At the r2SCAN meta-GGA level, a neutral Sn vacancy defect (Vac_Sn) (site 2 of 2) in K₃AuSn₄ (Pmmn, #59) (32-atom simulation cell, with respect to the elemental phases) shows a ΔEf of 1.53 eV.
At the GGA-PBEsol level, Mn on the Pt site (Mn_Pt) in B20 PtAl (12.5% Mn substitution) shows a DOS near EF (about ±0.4 eV) of 0.315 states/eV per atom, a DOS spin polarization near EF of -53.30 %, a net spin magnetization integrated over the cell of 3.4 Bohr magnetons and a maximum atom-resolved spin moment of 3.163 Bohr magnetons.
At the r2SCAN meta-GGA level, In on the Al site (In_Al) in AuCu3-type uranium trialuminide (1 out of 24) (remark: not the ground state; doubtful: it includes the strain energy of another functional's geometry) shows a substitution energy of 0.22 eV.
According to r2SCAN meta-GGA, Rh₃Co₇ (Cm, #8) has a DOS near EF (about ±0.4 eV) of 0.832 states/eV per atom, a DOS spin polarization near EF of -57.21 % and a maximum atom-resolved spin moment of 2.047 Bohr magnetons.